Simulation summary

Formula, Space group, Method, Result
HfPd5As, P4/mmm, DFT (r2SCAN), field gradient Vzz (Hf) -0.50 ×10²¹ V/m²; field gradient's asymmetry (Hf) 0.00; quadrupole coupling size (Hf) 40.8 MHz; highest NQR line (Hf) 8.73 MHz; field gradient Vzz (As) 6.79 ×10²¹ V/m²; field gradient's asymmetry (As) 0.00
monoclinic CaGe2O5, -, DFT (r2SCAN), field gradient Vzz (Ca) 5.42 ×10²¹ V/m²; field gradient's asymmetry (Ca) 0.20; quadrupole coupling size (Ca) 5.35 MHz; highest NQR line (Ca) 1.14 MHz